Simulation summary

orthorhombic Ba3CaSbTe2Cl [No. 71] / mBEEF (remark: doubtful: the cell and its end members may not have kept one structure) / mixing energy relative to Ba4SbTe2Cl and Ca4SbTe2Cl in the I4/mmm structure 41.28 meV atom⁻¹